Calculated properties

* NiS$_{6}$Sb$_{2}$Sn in R3: r²SCAN+rVV10 cell volume per atom 22.9 A^3/atom
* (21$\bar{3}$0) hexagonal FeInO$_{3}$ surface: r²SCAN+U+rVV10 surface energy 1.59 J/m^2
* BiIrO$_{6}$Sc in Pna2$_{1}$: r²SCAN+rVV10 net magnetization 0.00 μB per atom
* CoCrIrPdPtZn$_{3}$ in P4/nmm: r2SCAN formation energy -0.32 eV per atom
* (001) SiW surface in P4/nmm: r2SCAN surface energy 2.51 J/m^2
* AlO$_{6}$TaTi in P321: HSE06 calculated minimum vertical gap between the valence and conduction bands 4.56 eV, calculated E$_{gap}$ with SO coupling 4.50 eV
* Al$_{8}$CoFe$_{4}$NiPd$_{2}$ in P3m1: r²SCAN+rVV10 (remark: the magnetic order is undecided) net magnetization 0.63 μB per atom
* CuFeInO$_{4}$ in P2/m: HSE06+D3 calculated band-gap energy 2.91 eV